First-principles data

Formula & Space group & System & Method & Minimum Gd–Ge interatomic distance in charge state +1 [angstrom] & Gd off-site displacement, q = +1 [angstrom] & Minimum Gd–Ge interatomic distance in charge state 0 [angstrom] & Gd off-site displacement, q = 0 [angstrom] & Minimum Gd–Ge interatomic distance in charge state -1 [angstrom] & Gd off-site displacement, q = -1 [angstrom] \\
\hline
zinc-blende GeSi & F-43m, no. 216 & Gd dopant on a Si site & DD-RSH-CAM & 2.73 & 1.12 & 2.74 & 1.10 & 2.77 & 1.11 \\